{"formula": "monoclinic LiZnBO₃", "sg": "Cc", "xc": "r²SCAN", "E_form [eV atom⁻¹]": -2.24}
{"formula": "monoclinic Cs₂Bi₄Se₇", "sg": "P2₁/m", "xc": "r²SCAN", "E_form [eV atom⁻¹]": -0.75}
{"formula": "InAlSe3", "sg": "P61", "xc": "r²SCAN", "E_form [eV atom⁻¹]": -0.86}
{"formula": "cubic Bi₂Ru₂O₇", "sg": "Fd3̄m", "xc": "GGA-PBEsol", "E_form [eV atom⁻¹]": -1.19}
{"formula": "tetragonal Ir₂ZnAl", "sg": "P4/mmm", "xc": "r²SCAN", "E_form [eV atom⁻¹]": -0.68}
{"formula": "orthorhombic PrGeBi", "sg": "Cmcm", "xc": "r²SCAN+rVV10", "E_form [eV atom⁻¹]": -0.79}
{"formula": "hexagonal Hf₃Nb₂Al₃", "sg": "P6₃/mcm", "xc": "r²SCAN", "E_form [eV atom⁻¹]": -0.39}
{"formula": "orthorhombic MgHf₃N₄", "sg": "Cmmm", "xc": "r²SCAN", "E_form [eV atom⁻¹]": -1.79}
{"formula": "LuCoGa", "sg": "Pnma", "xc": "r²SCAN+rVV10", "E_form [eV atom⁻¹]": -0.47}
{"formula": "η-Nb₃Cr₃C", "xc": "r²SCAN", "E_form [eV atom⁻¹]": -0.11}
{"formula": "η-W₆Fe₆C", "xc": "r²SCAN", "E_form [eV atom⁻¹]": 0.05}
{"formula": "cubic HfNiBi", "sg": "F4̄3m", "xc": "r²SCAN", "E_form [eV atom⁻¹]": -0.24}
{"formula": "monoclinic SrAl(HAsO₄)(AsO₄)·2H₂O", "sg": "P2₁", "xc": "r²SCAN+rVV10", "E_form [eV atom⁻¹]": -1.77}
{"formula": "HgCd4Te5", "sg": "I-4", "xc": "r²SCAN", "E_form [eV atom⁻¹]": -0.50}
{"formula": "tetragonal Mg₈Hg₇Zn₁₆SnS₃₂", "sg": "P4̄2m", "xc": "r²SCANh", "E_form [eV atom⁻¹]": -0.96}
{"formula": "monoclinic Ni₂V₂O₇", "sg": "P2₁/c", "xc": "r²SCAN+U", "E_form [eV atom⁻¹]": -1.99}